First-principles data

At the r2SCAN level, Cu$_3$NaO$_{12}$Ti$_4$ (Im$\bar{3}$, No. 204) shows a shear modulus of 111 GPa and a Young's modulus of 285 GPa.

According to r2SCAN, TiRh2Cu (P4/mmm) has a shear modulus of 90 GPa and a Young's modulus of 237 GPa.

At the r²SCAN+rVV10 level, FeNbTe$_3$ (P2$_1$/m, No. 11) shows a shear modulus of 21 GPa and a Young's modulus of 50 GPa.

According to r2SCAN, ordered Sn$_{0.5}$Ge$_{0.5}$O$_2$ (I$\bar{4}$, No. 82) has a shear modulus of 10 GPa and a Young's modulus of 26 GPa.

At the r2SCAN level, AsO$_2$Tl (Pbcm, No. 57) shows a shear modulus of 6 GPa and a Young's modulus of 16 GPa.

According to r2SCAN, Ru3Al2Si4 (Cmcm) has a shear modulus of 106 GPa and a Young's modulus of 271 GPa.

According to r2SCAN, Ga$_6$Mn$_2$Zr$_3$ (Pmmn, No. 59) has a shear modulus of 73 GPa and a Young's modulus of 177 GPa.

According to r2SCAN, B$_4$Cr$_3$Ta$_2$ (P2$_1$/c, No. 14) has a shear modulus of 225 GPa and a Young's modulus of 543 GPa.

At the r2SCAN level, yttrium iridate (Fd$\bar{3}$m, No. 227) (treated as non-magnetic) shows a shear modulus of 84.2 GPa and a Young's modulus of 224 GPa.

At the r²SCAN+rVV10 level, PrCoB (P4/nmm) shows a shear modulus of 44 GPa and a Young's modulus of 108 GPa.

At the r²SCAN+rVV10 level, Rb$_2$Te$_2$ (Pbam, No. 55) shows a shear modulus of 11 GPa and a Young's modulus of 27 GPa.

At the r2SCAN level, C$_3$Nb$_2$Ti (P$\bar{3}$m1, No. 164) shows a shear modulus of 211 GPa and a Young's modulus of 511 GPa.

According to r²SCAN+U+rVV10, Cs2Mg(SO4)2·6H2O (P21/c) has a shear modulus of 10 GPa and a Young's modulus of 26 GPa.

At the r²SCAN+U level, scandium chromite (Pnma, No. 62) shows a shear modulus of 107 GPa and a Young's modulus of 275 GPa.

At the r2SCAN level, T2-Al$_2$C$_2$Mg shows a shear modulus of 101 GPa and a Young's modulus of 245 GPa.

At the r2SCAN level, SSiTe (P2$_1$/c, No. 14) shows a shear modulus of 5 GPa and a Young's modulus of 12 GPa.

At the r2SCAN level, Na3InZrSiO4(PO4)2 (Cc) shows a shear modulus of 47 GPa and a Young's modulus of 119 GPa.

At the r2SCAN level, TiW3 (Fm-3m) shows a shear modulus of 89 GPa and a Young's modulus of 241 GPa.

According to r2SCAN, orthorhombic calcium ferrate(IV) has a shear modulus of 89 GPa and a Young's modulus of 229 GPa.

At the r2SCAN level, AlAsGaP (R3m, No. 160) shows a shear modulus of 50 GPa and a Young's modulus of 124 GPa.

At the r2SCAN level, AuGa$_2$ (Fm$\bar{3}$m, No. 225) shows a shear modulus of 19 GPa and a Young's modulus of 54 GPa.

At the r2SCAN level, B$_2$Cr$_5$Si (I4/mcm, No. 140) shows a shear modulus of 160.5 GPa and a Young's modulus of 363 GPa.

According to r2SCAN, Ti5Al2C3 (R-3m) has a shear modulus of 132 GPa and a Young's modulus of 310 GPa.

According to r2SCAN, Al$_2$CoFe$_4$ (R$\bar{3}$m, No. 166) has a shear modulus of 80 GPa and a Young's modulus of 205 GPa.

According to r²SCAN+rVV10, Pb$_7$SiTe$_8$ (Fm$\bar{3}$m, No. 225) has a shear modulus of 29 GPa and a Young's modulus of 73 GPa.

At the r²SCAN+D4 level, Si$_2$Te (Cmcm, No. 63) shows a shear modulus of 21 GPa and a Young's modulus of 52 GPa.

At the r2SCAN level, AlGeS (R$\bar{3}$m, No. 166) shows a shear modulus of 21 GPa and a Young's modulus of 51 GPa.

At the r²SCAN+rVV10 level, AgSbTe (Pnma, No. 62) shows a shear modulus of 10 GPa and a Young's modulus of 27 GPa.

At the r²SCAN+rVV10 level, InPrTe$_2$ (R$\bar{3}$m, No. 166) shows a shear modulus of 20 GPa and a Young's modulus of 50 GPa.

According to r²SCAN+rVV10, In4SbAs3 (P-43m) has a shear modulus of 26 GPa and a Young's modulus of 68 GPa.

According to PBEsol, MAX-phase GaNTi$_2$ has a shear modulus of 118 GPa and a Young's modulus of 287 GPa.

According to r2SCAN, As$_3$Ni$_4$S$_4$Se (R3, No. 146) has a shear modulus of 61 GPa and a Young's modulus of 153 GPa.